First-principles data

Task: estimate the MACE-MPA-0 (machine-learned potential) result for the (100) face of Pd₂GeSi (Pmn2₁, no. 31) (5.2 Å thick film).
Answer: γ_surf 1.14 J m-2

Q: What does SevenNet-0 (machine-learned potential) give for the (111) face of AuSn₂ (Fm3̄m, no. 225) (15.4 Å thick film)?
A: The γ_surf is 0.25 J m-2.